DFT results

## hcp Ru (P63/mmc), (10-10) surface, 9.4 Å film
PET-MAD-S 1.6 (machine-learned potential) results
E_surf: 3.0 J m-2

## Hg2S2SeZn(11-20) (P3m1), 8.3 Å thin film
MACE-MPA-0+D3(BJ) (machine-learned potential) results
E_surf: 0.3 J m-2

## fluorite-type BaCl2(111), 4.3 Å thin film
r2SCAN meta-GGA results
E_surf: 0.2 J m-2

## baddeleyite-type HfO2(001), 5.2 Å thin film
r2SCAN meta-GGA results
E_surf: 1.5 J m-2

## IrSbTe (Pca21), (010) surface, 12.8 Å film
DFT (PBEsol) results
E_surf: 1.0 J m-2

## HfN3Zr2(001) (Immm), 4.8 Å thin film
optB86b-vdW results
remark: doubtful: it includes the strain energy of another functional's geometry
E_surf: 3.0 J m-2

## AgAl3Cu(11-20) (P3m1), 4.2 Å thin film
PBE+D3(BJ) results
E_surf: 1.2 J m-2

## CsCl-type CuSc(110), 18.5 Å thin film
DFT (PBE) results
E_surf: 1.3 J m-2